First-principles data

formula; case; functional; remark; result
amorphous indium gallium zinc oxide with an atomic ratio of In:Ga:Zn = 1:2:1; "H atom (of a hydroxyl; nearest O at 0.989 and 1.75 Å; its O has Ga at 1.84 Å (which has 4 O), Zn at 2.11 Å (5 O)) at an O vacancy holding two H (charge +2; as one H on metal and a hydroxyl; the missing O was bonded to 2 Ga and 1 Zn; nearest metals Ga at 1.7 Å, Zn at 2.1 Å, Ga at 2.9 Å, Ga at 3.1 Å and Zn at 3.3 Å)"; LAK on r²SCAN geometries; "such values missed their lab check, which had only other elements; a learned potential made the glass; includes a lasting rearrangement of the glass"; "²H C_Q 0.218 MHz; quadrupolar asymmetry 0.13"
W–O bond scission in WO2(OH)-OWO2OH, a molecular model of WO3, via acidic hydrolysis with H3O⁺ in water; 3 more waters included explicitly, 1 mol dm⁻³ etchant, proceeds by hydrolysis; ωB97M-V/C-PCM//B3LYP-D4; "this method missed its lab check; the metal has fewer neighbors than in many solids, so may react far more easily than its film; the metal may hold too few waters; ωB97M-V's barriers on metals are below measured ones; forms with a further bridge, which can be much lower, were left out"; "effective activation Gibbs energy at 25 °C (maximum rise above the lowest preceding minimum, reactants included) 60.2 kJ/mol; log10 k (Eyring, per bond, k in s⁻¹, 25 °C, 1 M etchant) 2.2"